Simulation summary

Q: What does DFT-r2SCAN give for a Zn atom (with a share of the trapped electrons; neighbours O at 1.98, 2.04 and 2.13 Å; nearest metal Ga at 2.56 Å; 1.64 Å from the defect) at an O vacancy with one H 2.1 Å away (charge -1; as H on metal; the missing O was bonded to 1 Ga and 2 Zn; the metals nearest to the vacant site are Ga at 1.5 Å, Zn at 1.6 Å, Zn at 1.9 Å, Ga at 3.3 Å and Zn at 3.4 Å) in amorphous multicomponent oxide with In, Ga and Zn cations in a mole ratio of 1:1:4 (remark: not checked against measurements; a learned potential made the glass; it may ionize in a larger cell; metals trap two of the electrons, and in HSE06 such forms are almost never as stable as charge +1; without the cell's charged background, about 0.2 eV higher per unit of positive charge; with the core hole its sign may differ)?
A: The initial-state Zn 1s core-level binding energy shift relative to the Zn average in the defect-free film is 0.70 eV and the Zn 1s binding energy shift in the initial-state approximation, relative to the same atom without the defect is 0.89 eV.

Task: estimate the DFT-r2SCAN result for a Zn atom (bonded to 4 O; 2.57 Å from the defect) at interstitial H (charge -1; as a hydroxyl; nearest metals Ga at 2.4 Å, In at 2.4 Å, Ga at 2.5 Å, Zn at 2.6 Å and Ga at 2.7 Å) in amorphous multicomponent oxide with In, Ga and Zn cations in a mole ratio of 1:4:1 (remark: not checked against measurements; a learned potential made the glass; metals trap two of the electrons, and in HSE06 such forms are almost never as stable as charge +1; without the cell's charged background, about 0.2 eV higher per unit of positive charge; with the core hole its sign may differ).
Answer: initial-state Zn 1s core-level binding energy shift relative to the Zn average in the defect-free film -0.31 eV and Zn 1s binding energy shift in the initial-state approximation, relative to the same atom without the defect -0.67 eV

Q: What does DFT-r2SCAN give for a Zn atom (with a share of the trapped electrons; neighbours O at 1.95, 2.09 and 2.14 Å; H at 2.18 Å; nearest metal Ga at 2.47 Å; 2.08 Å from the defect) at an O vacancy holding one H (charge -1; as H on metal; the missing O was bonded to 2 Ga and 1 Zn; nearest metals Ga at 1.9 Å, Zn at 2.1 Å, Ga at 2.6 Å, Zn at 3.0 Å and Zn at 3.1 Å) in amorphous Ga-Zn oxide (Ga:Zn = 1:1) (remark: not checked against measurements; a learned potential made the glass; metals trap two of the electrons; without the cell's charged background, about 0.2 eV higher per unit of positive charge; with the core hole its sign may differ)?
A: The initial-state Zn 1s core-level binding energy shift relative to the Zn average in the defect-free film is 0.62 eV and the Zn 1s binding energy shift in the initial-state approximation, relative to the same atom without the defect is 0.44 eV.

Q: What does DFT-r2SCAN give for a Zn atom (bonded to 4 O; 2.76 Å from the defect) at an O vacancy holding one H (charge -1; as H on metal; the missing O was bonded to 2 In and 2 Zn; nearest metals In at 2.2 Å, In at 2.3 Å, Zn at 2.4 Å, Ga at 2.9 Å and Zn at 3.0 Å) in amorphous multicomponent oxide with In, Ga and Zn cations in a mole ratio of 2:1:3 (remark: not checked against measurements; a learned potential made the glass; it may ionize in a larger cell; metals trap two of the electrons, and in HSE06 such forms are almost never as stable as charge +1; without the cell's charged background, about 0.2 eV higher per unit of positive charge; with the core hole its sign may differ)?
A: The initial-state Zn 1s core-level binding energy shift relative to the Zn average in the defect-free film is 0.35 eV and the Zn 1s binding energy shift in the initial-state approximation, relative to the same atom without the defect is 0.13 eV.

Task: estimate the DFT-r2SCAN result for a Zn atom (bonded to 4 O; 3.15 Å from the defect) at interstitial H (charge -1; as a hydroxyl; nearest metals Zn at 2.5 Å, Zn at 2.5 Å, Zn at 2.5 Å, Zn at 2.6 Å and Zn at 3.1 Å) in a-In-Zn-O (cation ratio In:Zn = 1:5) (remark: not checked against measurements; a learned potential made the glass; it may ionize in a larger cell; metals trap two of the electrons, and in HSE06 such forms are almost never as stable as charge +1; without the cell's charged background, about 0.2 eV higher per unit of positive charge; with the core hole its sign may differ).
Answer: initial-state Zn 1s core-level binding energy shift relative to the Zn average in the defect-free film -0.25 eV and Zn 1s binding energy shift in the initial-state approximation, relative to the same atom without the defect 0.03 eV

Q: What does DFT-r2SCAN give for a Zn atom (neighbours O at 1.97, 1.98, 1.98 and 2.01 Å; nearest metal Zn at 2.90 Å; 3.42 Å from the defect) at interstitial H (charge +1; as a hydroxyl; nearest metals Zn at 2.3 Å, In at 2.5 Å, In at 2.6 Å, In at 2.8 Å and In at 2.9 Å) in amorphous In-Zn oxide (In:Zn = 1:2) (remark: not checked against measurements; a learned potential made the glass; without the cell's charged background, about 0.2 eV higher per unit of positive charge; with the core hole its sign may differ)?
A: The initial-state Zn 1s core-level binding energy shift relative to the Zn average in the defect-free film is 0.17 eV and the Zn 1s binding energy shift in the initial-state approximation, relative to the same atom without the defect is 0.15 eV.

Q: What does DFT-r2SCAN give for a Zn atom (bonded to 4 O; 2.86 Å from the defect) at interstitial H (charge +1; as a hydroxyl; nearest metals Ga at 2.2 Å, Ga at 2.4 Å, Zn at 2.5 Å, Zn at 2.7 Å and Zn at 2.9 Å) in a-Ga-Zn-O (cation ratio Ga:Zn = 1:2) (remark: not checked against measurements; a learned potential made the glass; without the cell's charged background, about 0.2 eV higher per unit of positive charge; with the core hole its sign may differ)?
A: The initial-state Zn 1s core-level binding energy shift relative to the Zn average in the defect-free film is -0.08 eV and the Zn 1s binding energy shift in the initial-state approximation, relative to the same atom without the defect is 0.25 eV.

Task: estimate the DFT-r2SCAN result for a Zn atom (bonded to 4 O; to 5 O without the defect; 2.41 Å from the defect) at an O vacancy (charge +2; the missing O was bonded to 3 In and 1 Zn; nearest metals In at 2.0 Å, Zn at 2.4 Å, In at 2.5 Å, In at 2.6 Å and Zn at 3.2 Å) in a-In-Zn-O (cation ratio In:Zn = 2:1) (remark: not checked against measurements; a learned potential made the glass; without the cell's charged background, about 0.2 eV higher per unit of positive charge; with the core hole its sign may differ).
Answer: initial-state Zn 1s core-level binding energy shift relative to the Zn average in the defect-free film 0.23 eV and Zn 1s binding energy shift in the initial-state approximation, relative to the same atom without the defect 0.14 eV

Q: What does DFT-r2SCAN give for a Zn atom (bonded to 4 O; 3.50 Å from the defect) at an O vacancy (charge +2; the missing O was bonded to 1 Ga and 2 Zn; nearest metals Zn at 2.3 Å, Zn at 2.4 Å, Ga at 2.5 Å, Zn at 2.9 Å and Ga at 3.0 Å) in amorphous multicomponent oxide with In, Ga and Zn cations in a mole ratio of 1:3:6 (remark: not checked against measurements; a learned potential made the glass; without the cell's charged background, about 0.2 eV higher per unit of positive charge; with the core hole its sign may differ)?
A: The initial-state Zn 1s core-level binding energy shift relative to the Zn average in the defect-free film is 0.12 eV and the Zn 1s binding energy shift in the initial-state approximation, relative to the same atom without the defect is 0.08 eV.

Task: estimate the DFT-r2SCAN result for a Zn atom (bonded to 4 O; 3.93 Å from the defect) at interstitial H (charge -1; as a hydroxyl; nearest metals In at 2.7 Å, Zn at 2.7 Å, Zn at 2.7 Å, Ga at 2.9 Å and Zn at 3.0 Å) in amorphous In-Ga-Zn oxide (In:Ga:Zn = 2:1:2) (remark: not checked against measurements; a learned potential made the glass; metals trap two of the electrons, and in HSE06 such forms are almost never as stable as charge +1; includes a lasting rearrangement of the glass; without the cell's charged background, about 0.2 eV higher per unit of positive charge; with the core hole its sign may differ).
Answer: initial-state Zn 1s core-level binding energy shift relative to the Zn average in the defect-free film 0.02 eV and Zn 1s binding energy shift in the initial-state approximation, relative to the same atom without the defect -0.13 eV

Q: What does DFT-r2SCAN give for a Zn atom (bonded to 5 O; to 4 O without the defect; 2.71 Å from the defect) at interstitial H (charge -1; as a hydroxyl; nearest metals Zn at 2.2 Å, Zn at 2.4 Å, Zn at 2.5 Å, Zn at 2.5 Å and Zn at 2.6 Å) in a-In-Zn-O (cation ratio In:Zn = 1:3) (remark: not checked against measurements; a learned potential made the glass; it may ionize in a larger cell; metals trap two of the electrons, and in HSE06 such forms are almost never as stable as charge +1; without the cell's charged background, about 0.2 eV higher per unit of positive charge; with the core hole its sign may differ)?
A: The initial-state Zn 1s core-level binding energy shift relative to the Zn average in the defect-free film is -0.12 eV and the Zn 1s binding energy shift in the initial-state approximation, relative to the same atom without the defect is -0.36 eV.

Task: estimate the DFT-r2SCAN result for a Zn atom (neighbours O at 1.93, 2.00, 2.03 and 2.07 Å; nearest metal Ga at 2.83 Å) in a-Ga-Zn-O (cation ratio Ga:Zn = 5:1) (quenched structure 4, no defects) (remark: not checked against measurements; a learned potential made the glass).
Answer: initial-state Zn 1s core-level binding energy shift relative to the Zn average in the defect-free film 0.08 eV

Q: What does DFT-r2SCAN give for a Zn atom (bonded to 4 O; 3.01 Å from the defect) at interstitial H (charge -1; as a hydroxyl; nearest metals Zn at 2.3 Å, In at 2.6 Å, Ga at 2.8 Å, In at 2.9 Å and Zn at 3.0 Å) in amorphous multicomponent oxide with In, Ga and Zn cations in a mole ratio of 5:1:3 (remark: not checked against measurements; a learned potential made the glass; it may ionize in a larger cell; metals trap two of the electrons, and in HSE06 such forms are almost never as stable as charge +1; without the cell's charged background, about 0.2 eV higher per unit of positive charge; with the core hole its sign may differ)?
A: The initial-state Zn 1s core-level binding energy shift relative to the Zn average in the defect-free film is 0.15 eV and the Zn 1s binding energy shift in the initial-state approximation, relative to the same atom without the defect is 0.12 eV.

Task: estimate the DFT-r2SCAN result for a Zn atom (bonded to 4 O; 2.45 Å from the defect) at interstitial H (charge -1; as a hydroxyl; nearest metals Zn at 2.4 Å, In at 2.4 Å, Zn at 2.4 Å, In at 2.5 Å and Zn at 2.9 Å) in amorphous multicomponent oxide with In, Ga and Zn cations in a mole ratio of 5:1:6 (remark: not checked against measurements; a learned potential made the glass; the structure isn't a minimum in HSE06; it may ionize in a larger cell; metals trap two of the electrons, and in HSE06 such forms are almost never as stable as charge +1; without the cell's charged background, about 0.2 eV higher per unit of positive charge; with the core hole its sign may differ).
Answer: initial-state Zn 1s core-level binding energy shift relative to the Zn average in the defect-free film -0.08 eV and Zn 1s binding energy shift in the initial-state approximation, relative to the same atom without the defect 0.30 eV

Task: estimate the DFT-r2SCAN result for a Zn atom (with a share of the trapped electrons; neighbours O at 1.92, 2.07 and 2.34 Å; nearest metal In at 2.53 Å; 4.04 Å from the defect) at interstitial H (charge -1; as a hydroxyl; nearest metals Zn at 2.3 Å, Zn at 2.4 Å, Ga at 2.6 Å, Zn at 2.8 Å and Ga at 3.1 Å) in amorphous multicomponent oxide with In, Ga and Zn cations in a mole ratio of 1:2:1 (remark: not checked against measurements; a learned potential made the glass; metals trap two of the electrons, and in HSE06 such forms are almost never as stable as charge +1; without the cell's charged background, about 0.2 eV higher per unit of positive charge; with the core hole its sign may differ).
Answer: initial-state Zn 1s core-level binding energy shift relative to the Zn average in the defect-free film 0.91 eV and Zn 1s binding energy shift in the initial-state approximation, relative to the same atom without the defect 0.07 eV

Q: What does DFT-r2SCAN give for a Zn atom (bonded to 4 O; 3.75 Å from the defect) at interstitial H (charge -1; as H on metal; nearest metals In at 1.8 Å, In at 2.0 Å, Ga at 3.2 Å, Zn at 3.3 Å and Ga at 3.5 Å) in amorphous multicomponent oxide with In, Ga and Zn cations in a mole ratio of 3:1:1 (remark: not checked against measurements; a learned potential made the glass; usually not the lowest form at this charge; without the cell's charged background, about 0.2 eV higher per unit of positive charge; with the core hole its sign may differ)?
A: The initial-state Zn 1s core-level binding energy shift relative to the Zn average in the defect-free film is 0.19 eV and the Zn 1s binding energy shift in the initial-state approximation, relative to the same atom without the defect is -0.14 eV.

Q: What does DFT-r2SCAN give for a Zn atom (bonded to 3 O; to 4 O without the defect; 2.98 Å from the defect) at interstitial H (charge -1; as a hydroxyl; nearest metals Zn at 2.4 Å, Zn at 2.4 Å, Zn at 2.5 Å, Ga at 2.6 Å and Zn at 2.8 Å) in a-Ga-Zn-O (cation ratio Ga:Zn = 1:5) (remark: not checked against measurements; a learned potential made the glass; metals trap two of the electrons, and in HSE06 such forms are almost never as stable as charge +1; without the cell's charged background, about 0.2 eV higher per unit of positive charge; with the core hole its sign may differ)?
A: The initial-state Zn 1s core-level binding energy shift relative to the Zn average in the defect-free film is 0.64 eV and the Zn 1s binding energy shift in the initial-state approximation, relative to the same atom without the defect is 0.74 eV.

Q: What does DFT-r2SCAN give for a Zn atom (bonded to 4 O; 2.89 Å from the defect) at an O vacancy with one H 2.2 Å away (charge -1; as H on metal; the missing O was bonded to 1 In, 1 Ga and 2 Zn; the metals nearest to the vacant site are Ga at 1.7 Å, Zn at 1.8 Å, Zn at 2.3 Å, In at 2.4 Å and Zn at 2.9 Å) in amorphous InGaZnO4 (cooled at 3 K/ps) (remark: not checked against measurements; a learned potential made the glass; metals trap two of the electrons, and in HSE06 such forms are almost never as stable as charge +1; without the cell's charged background, about 0.2 eV higher per unit of positive charge; with the core hole its sign may differ)?
A: The initial-state Zn 1s core-level binding energy shift relative to the Zn average in the defect-free film is 0.35 eV and the Zn 1s binding energy shift in the initial-state approximation, relative to the same atom without the defect is 0.14 eV.

Task: estimate the DFT-r2SCAN result for a Zn atom (bonded to 4 O; 3.42 Å from the defect) at interstitial H (charge -1; as a hydroxyl; nearest metals Ga at 2.4 Å, Ga at 2.5 Å, Ga at 2.6 Å, Ga at 2.8 Å and Zn at 3.0 Å) in a-Ga-Zn-O (cation ratio Ga:Zn = 2:1) (remark: not checked against measurements; a learned potential made the glass; metals trap two of the electrons; includes a lasting rearrangement of the glass; without the cell's charged background, about 0.2 eV higher per unit of positive charge; with the core hole its sign may differ).
Answer: initial-state Zn 1s core-level binding energy shift relative to the Zn average in the defect-free film -0.56 eV and Zn 1s binding energy shift in the initial-state approximation, relative to the same atom without the defect 0.02 eV

Task: estimate the DFT-r2SCAN result for a Zn atom (bonded to 5 O; 3.99 Å from the defect) at an O vacancy (charge 0; the missing O was bonded to 2 Ga and 1 Zn; nearest metals Ga at 1.5 Å, Ga at 1.5 Å, Zn at 2.0 Å, Ga at 2.9 Å and Zn at 3.5 Å) in amorphous multicomponent oxide with In, Ga and Zn cations in a mole ratio of 1:3:2 (remark: not checked against measurements; a learned potential made the glass; with the core hole its sign may differ).
Answer: initial-state Zn 1s core-level binding energy shift relative to the Zn average in the defect-free film -0.01 eV and Zn 1s binding energy shift in the initial-state approximation, relative to the same atom without the defect 0.06 eV

Task: estimate the DFT-r2SCAN result for a Zn atom (bonded to 3 O and 1 H; to 4 O without the defect; 1.87 Å from the defect) at an O vacancy holding one H (charge +1; as H on metal; the missing O was bonded to 2 Ga and 1 Zn; nearest metals Ga at 1.7 Å, Zn at 2.1 Å, Ga at 2.4 Å, Zn at 3.5 Å and Zn at 3.6 Å) in amorphous multicomponent oxide with In, Ga and Zn cations in a mole ratio of 1:1:2 (remark: not checked against measurements; a learned potential made the glass; without the cell's charged background, about 0.2 eV higher per unit of positive charge; with the core hole its sign may differ).
Answer: initial-state Zn 1s core-level binding energy shift relative to the Zn average in the defect-free film 0.89 eV and Zn 1s binding energy shift in the initial-state approximation, relative to the same atom without the defect 0.84 eV

Q: What does DFT-r2SCAN give for a Zn atom (neighbours O at 1.90, 1.98 and 2.12 Å; H at 1.75 Å; nearest metal In at 3.04 Å; 1.75 Å from the defect) at interstitial H (charge -1; as H on metal; nearest metals Zn at 1.8 Å, In at 1.8 Å, Zn at 3.2 Å, Ga at 3.4 Å and Ga at 3.7 Å) in amorphous multicomponent oxide with In, Ga and Zn cations in a mole ratio of 4:1:1 (remark: not checked against measurements; a learned potential made the glass; usually not the lowest form at this charge; includes a lasting rearrangement of the glass; without the cell's charged background, about 0.2 eV higher per unit of positive charge; with the core hole its sign may differ)?
A: The initial-state Zn 1s core-level binding energy shift relative to the Zn average in the defect-free film is 0.25 eV and the Zn 1s binding energy shift in the initial-state approximation, relative to the same atom without the defect is 0.57 eV.

Q: What does DFT-r2SCAN give for a Zn atom (bonded to 4 O; 3.37 Å from the defect) at an O vacancy holding one H (charge +1; as H on metal; the missing O was bonded to 1 In and 2 Zn; nearest metals Zn at 1.7 Å, Zn at 1.9 Å, In at 2.2 Å, Zn at 3.3 Å and Zn at 3.5 Å) in a-In-Zn-O (cation ratio In:Zn = 1:1) (remark: not checked against measurements; a learned potential made the glass; without the cell's charged background, about 0.2 eV higher per unit of positive charge; with the core hole its sign may differ)?
A: The initial-state Zn 1s core-level binding energy shift relative to the Zn average in the defect-free film is -0.03 eV and the Zn 1s binding energy shift in the initial-state approximation, relative to the same atom without the defect is 0.00 eV.

Q: What does DFT-r2SCAN give for a Zn atom (bonded to 4 O; to 5 O without the defect; 2.21 Å from the defect) at an O vacancy (charge 0; the missing O was bonded to 1 In, 1 Ga and 2 Zn; nearest metals In at 1.7 Å, Zn at 1.9 Å, Zn at 2.2 Å, Ga at 2.6 Å and In at 3.6 Å) in amorphous multicomponent oxide with In, Ga and Zn cations in a mole ratio of 3:2:1 (remark: not checked against measurements; a learned potential made the glass; includes a lasting rearrangement of the glass; with the core hole its sign may differ)?
A: The initial-state Zn 1s core-level binding energy shift relative to the Zn average in the defect-free film is 0.40 eV and the Zn 1s binding energy shift in the initial-state approximation, relative to the same atom without the defect is 0.49 eV.

Q: What does DFT-r2SCAN give for a Zn atom (bonded to 4 O and 1 H; to 4 O without the defect; 2.03 Å from the defect) at an O vacancy holding one H (charge +1; as H on metal; the missing O was bonded to 2 Ga and 1 Zn; nearest metals Ga at 1.7 Å, Ga at 1.7 Å, Zn at 2.6 Å, Ga at 3.5 Å and Zn at 3.5 Å) in amorphous In-Ga-Zn oxide (In:Ga:Zn = 2:3:1) (remark: not checked against measurements; a learned potential made the glass; includes a lasting rearrangement of the glass; without the cell's charged background, about 0.2 eV higher per unit of positive charge; with the core hole its sign may differ)?
A: The initial-state Zn 1s core-level binding energy shift relative to the Zn average in the defect-free film is 0.49 eV and the Zn 1s binding energy shift in the initial-state approximation, relative to the same atom without the defect is 0.41 eV.

Task: estimate the DFT-r2SCAN result for a Zn atom (neighbours O at 1.96, 1.98 and 2.00 Å; H at 1.64 Å; nearest metal Zn at 3.05 Å; 1.64 Å from the defect) at interstitial H (charge -1; as H on metal; nearest metals Zn at 1.6 Å, Zn at 1.8 Å, Zn at 3.0 Å, Zn at 3.6 Å and Ga at 3.7 Å) in amorphous multicomponent oxide with In, Ga and Zn cations in a mole ratio of 3:1:2 (remark: not checked against measurements; a learned potential made the glass; usually not the lowest form at this charge; includes a lasting rearrangement of the glass; without the cell's charged background, about 0.2 eV higher per unit of positive charge; with the core hole its sign may differ).
Answer: initial-state Zn 1s core-level binding energy shift relative to the Zn average in the defect-free film 0.36 eV and Zn 1s binding energy shift in the initial-state approximation, relative to the same atom without the defect 0.11 eV